Simulation summary

1. mcconnellite (copper(I) chromite): r²SCAN+U+rVV10 net spin moment 0.0 Bohr magnetons per atom
2. Tl₉BiTe₆(101) surface [I4/m]: r²SCAN+rVV10 surface energy σ 0.3 J m⁻²